Computed values

DFT-r2SCAN gives Mg12La [No. 139] an average atomic basin volume of lanthanum from Bader analysis of 30.2 Å^3 and an average atomic basin volume of magnesium from Bader analysis of 17.2 Å^3. DFT-r2SCAN predicts that BaSF [No. 12] has an average atomic basin volume of barium from Bader analysis of 24.7 Å^3, an average atomic basin volume of sulfur from Bader analysis of 29.1 Å^3 and an average atomic basin volume of fluorine from Bader analysis of 14.6 Å^3. DFT-r2SCAN predicts that Nb4HfS8 [No. 194] has an average atomic basin volume of hafnium from Bader analysis of 12.5 Å^3, an average atomic basin volume of niobium from Bader analysis of 13.4 Å^3 and an average atomic basin volume of sulfur from Bader analysis of 22.7 Å^3. DFT-r2SCAN predicts that Ta5Ti [No. 11] has an average atomic basin volume of titanium from Bader analysis of 11.1 Å^3 and an average atomic basin volume of tantalum from Bader analysis of 19.2 Å^3. DFT-r2SCAN predicts that Ca3In2(SeO3)6 [R-3c] has an average atomic basin volume of calcium from Bader analysis of 12.2 Å^3, an average atomic basin volume of indium from Bader analysis of 11.4 Å^3, an average atomic basin volume of selenium from Bader analysis of 16.3 Å^3 and an average atomic basin volume of oxygen from Bader analysis of 15.2 Å^3. r²SCAN+rVV10 predicts that Tl2AgUSe4 [P2/m] has an average atomic basin volume of thallium from Bader analysis of 29.2 Å^3, an average atomic basin volume of silver from Bader analysis of 19.6 Å^3, an average atomic basin volume of uranium from Bader analysis of 20.1 Å^3 and an average atomic basin volume of selenium from Bader analysis of 29.4 Å^3. r²SCAN+rVV10 gives Pm2CeK3Se6 [No. 12] an average atomic basin volume of potassium from Bader analysis of 21.5 Å^3, an average atomic basin volume of cerium from Bader analysis of 21.4 Å^3, an average atomic basin volume of promethium from Bader analysis of 19.5 Å^3 and an average atomic basin volume of selenium from Bader analysis of 40.0 Å^3. DFT-r2SCAN gives Ir2Ca3B [No. 15] an average atomic basin volume of calcium from Bader analysis of 14.9 Å^3, an average atomic basin volume of iridium from Bader analysis of 36.4 Å^3 and an average atomic basin volume of boron from Bader analysis of 13.7 Å^3. DFT-r2SCAN gives CuNbSi [No. 139] an average atomic basin volume of niobium from Bader analysis of 14.7 Å^3, an average atomic basin volume of copper from Bader analysis of 11.8 Å^3 and an average atomic basin volume of silicon from Bader analysis of 15.4 Å^3. DFT-r2SCAN gives ZnZr(SO4)3 [R3c] an average atomic basin volume of zinc from Bader analysis of 8.3 Å^3, an average atomic basin volume of zirconium from Bader analysis of 10.2 Å^3, an average atomic basin volume of sulfur from Bader analysis of 3.5 Å^3 and an average atomic basin volume of oxygen from Bader analysis of 16.3 Å^3. DFT-r2SCAN gives Ti6O [No. 163] an average atomic basin volume of titanium from Bader analysis of 16.1 Å^3 and an average atomic basin volume of oxygen from Bader analysis of 9.7 Å^3. DFT-r2SCAN predicts that FeNiRuGe [F-43m] has an average atomic basin volume of iron from Bader analysis of 10.2 Å^3, an average atomic basin volume of nickel from Bader analysis of 11.3 Å^3, an average atomic basin volume of ruthenium from Bader analysis of 15.8 Å^3 and an average atomic basin volume of germanium from Bader analysis of 13.0 Å^3. r²SCAN+rVV10 predicts that CuLuCaTe3 [No. 11] has an average atomic basin volume of calcium from Bader analysis of 15.0 Å^3, an average atomic basin volume of lutetium from Bader analysis of 15.4 Å^3, an average atomic basin volume of copper from Bader analysis of 15.1 Å^3 and an average atomic basin volume of tellurium from Bader analysis of 41.1 Å^3. DFT-r2SCAN predicts that Li4Ge5O12 [No. 2] has an average atomic basin volume of lithium from Bader analysis of 3.0 Å^3, an average atomic basin volume of germanium from Bader analysis of 6.8 Å^3 and an average atomic basin volume of oxygen from Bader analysis of 13.5 Å^3. DFT-r2SCAN predicts that La2MnRh3As4 [P-4m2] has an average atomic basin volume of lanthanum from Bader analysis of 21.2 Å^3, an average atomic basin volume of manganese from Bader analysis of 13.4 Å^3, an average atomic basin volume of rhodium from Bader analysis of 18.9 Å^3 and an average atomic basin volume of arsenic from Bader analysis of 19.3 Å^3. r²SCAN+rVV10 gives AgTlRb2Cl4 [No. 63] an average atomic basin volume of rubidium from Bader analysis of 27.3 Å^3, an average atomic basin volume of thallium from Bader analysis of 34.1 Å^3, an average atomic basin volume of silver from Bader analysis of 23.0 Å^3 and an average atomic basin volume of chlorine from Bader analysis of 34.9 Å^3.